{"formula": "Sc2Mg6Zr", "sg": "P6/mmm", "xc": "r2SCAN", "volume per atom [Å3/atom]": 22.9}
{"formula": "CdO", "sg": "Pm-3m", "xc": "r2SCAN", "reflectivity (450 nm) [%]": 22, "reflectivity (550 nm) [%]": 23, "reflectivity (633 nm) [%]": 23, "reflectivity (650 nm) [%]": 23}
{"formula": "MgRu4Sn3", "sg": "I4/mmm, tetragonal", "case": "119Sn nuclear gamma resonance (NGR) spectrum", "xc": "r2SCAN", "mean IS (vs. CaSnO3 or SnO2) [mm/s]": 1.18}
{"formula": "Bi4O4ICl3", "sg": "P4mm, tetragonal", "xc": "r2SCAN+rVV10", "Bi–O nearest-neighbor distance [Å]": 2.32, "Bi–Cl nearest-neighbor distance [Å]": 3.07, "Bi–I nearest-neighbor distance [Å]": 3.34}
{"formula": "Cr2PaIO8", "sg": "Cmmm, orthorhombic", "xc": "r2SCAN", "electron band mass [m_e]": 0.90}
{"formula": "Mn2Rh9Cu", "sg": "P4/mmm, tetragonal", "xc": "r2SCAN", "electronic DOS at the Fermi energy [per eV per atom]": 1.20}
{"formula": "Ca2CeThAs4", "sg": "P2/m", "xc": "r2SCAN+rVV10 shifted to the HSE06 gap", "calculated absorption onset energy minus bandgap [eV]": 0.15, "threshold energy for direct absorption of 10 per micrometer [eV]": 1.24, "direct contribution to the absorption coefficient at 589 nm [per μm]": 34, "theoretical maximum power conversion efficiency of a 0.5 μm thick solar cell from direct absorption [%]": 25.6}
{"formula": "Ca2Zn5In", "sg": "Cmcm, orthorhombic", "xc": "r2SCAN", "reflectivity (450 nm) [%]": 55, "reflectivity (550 nm) [%]": 67, "reflectivity (633 nm) [%]": 69, "reflectivity (650 nm) [%]": 70}
{"formula": "HfRu4Al3", "sg": "Pmmm, orthorhombic", "xc": "r2SCAN", "Drude plasma frequency [eV]": 5.15, "RMS Fermi velocity [×10⁵ m/s]": 4.40, "electrical resistivity times electron MFP [×10⁻¹⁶ Ω m²]": 9.66, "ħω_p,min [eV]": 4.12, "maximum plasma energy ħω_p [eV]": 6.42, "electrical resistivity times electron mean free path (ρ·λ) for transport along the best axis [×10⁻¹⁶ Ω m²]": 6.50}
{"formula": "Ba3Y2OsO9", "sg": "P-3m1, trigonal", "xc": "r2SCAN", "barium 5d density of states at the Fermi energy per eV per barium atom": 0.076, "yttrium 4d density of states at the Fermi energy per eV per yttrium atom": 0.035, "osmium 5d density of states at the Fermi energy per eV per osmium atom": 2.58, "oxygen 2p density of states at the Fermi energy per eV per oxygen atom": 0.30}
{"formula": "CaZnSn", "sg": "P63/mmc", "xc": "r2SCAN", "unscreened Drude plasma energy [eV]": 1.55, "minimum Drude plasma frequency over polarization directions [eV]": 0.79, "ħω of the lowest plasmon [eV]": 12.69, "solar energy absorption of an opaque layer [%]": 45, "visible light transmittance of a 10 nm film [%]": 16, "hyperbolic bandwidth [eV]": 0.15}
{"formula": "LaRuIrB2", "sg": "I-4m2, tetragonal", "xc": "r2SCAN", "absorption cross section per particle volume (C_abs/V) for a small sphere immersed in water, 400 to 700 nm [μm²/μm³]": 12, "absorption cross section per particle volume (C_abs/V) for a small sphere immersed in water, 700 to 1350 nm [μm²/μm³]": 7.9}
{"formula": "Ba2CaC6O6N6", "sg": "R-3, rhombohedral", "xc": "r2SCAN", "ratio of bulk modulus to shear modulus": 2.38, "longitudinal sound velocity vL [km s⁻¹]": 5.05, "shear-wave speed cs [km s⁻¹]": 2.62, "average elastic wave velocity vm [km s⁻¹]": 2.93, "Debye temp. [K]": 377, "minimal lattice thermal conductivity (k_min) [W/m·K]": 1.1}
{"formula": "MgHf2Zr6", "sg": "P-6m2, hexagonal", "xc": "r2SCAN", "average atomic basin volume of magnesium from Bader analysis [Å3]": 11.4, "average atomic basin volume of hafnium from Bader analysis [Å3]": 23.6, "average atomic basin volume of zirconium from Bader analysis [Å3]": 24.8}
{"formula": "La2AuZn5", "sg": "Cmcm, orthorhombic", "xc": "r2SCAN", "number of electrons in occupied 5d states per La atom": 2.7, "normalized first moment of the occupied La 5d projected density of states about EF [eV]": -2.15, "number of electrons in occupied 4f states per La atom": 0.2, "normalized first moment of the occupied La 4f projected density of states about EF [eV]": -1.55, "number of electrons in occupied 5d states per Au atom": 9.6, "normalized first moment of the occupied Au 5d projected density of states about EF [eV]": -4.89}
{"formula": "Sr2RuTaO6", "sg": "C2/m, monoclinic", "xc": "r2SCAN", "volume per atom [Å3/atom]": 12.6}
{"formula": "C13H17ClN4O3", "sg": "P-1, triclinic", "xc": "r2SCAN+rVV10", "electron effective mass at 13° from [1−10] [m_e]": 2.5, "me* (22° from [100]) [m_e]": 12}
{"formula": "AgIrO3", "sg": "P-1, triclinic", "xc": "r2SCAN", "electronic DOS at the Fermi energy [per eV per atom]": 0.25}
{"formula": "MgTa2N4", "sg": "Cmcm", "xc": "r2SCAN shifted to the HSE06 gap", "calculated absorption onset energy minus bandgap [eV]": 0.86, "threshold energy for direct absorption of 10 per micrometer [eV]": 2.41, "direct contribution to the absorption coefficient at 589 nm [per μm]": 0.58, "theoretical maximum power conversion efficiency of a 0.5 μm thick solar cell from direct absorption [%]": 10.8}
{"formula": "Sr2In3Al", "sg": "Cm, monoclinic", "xc": "r2SCAN", "calculated band-gap energy [eV]": 0.00}
{"formula": "MnCo2InC", "sg": "P4/mmm", "xc": "r2SCAN", "lightness (L*)": 73, "CIELAB a*": -2, "b*": 5, "CIELAB chroma C*": 6}
{"formula": "Ca3Ni4Zn2", "sg": "C2/m, monoclinic", "xc": "r2SCAN", "average atomic basin volume of calcium from Bader analysis [Å3]": 14.7, "average atomic basin volume of nickel from Bader analysis [Å3]": 20.2, "average atomic basin volume of zinc from Bader analysis [Å3]": 19.7}
{"formula": "Sr2Zn6Ge3", "sg": "P-62m", "xc": "r2SCAN", "bulk modulus B [GPa]": 63}
{"formula": "Ti5MnFe4", "sg": "P4/mmm, tetragonal", "xc": "r2SCAN", "bulk modulus B [GPa]": 176}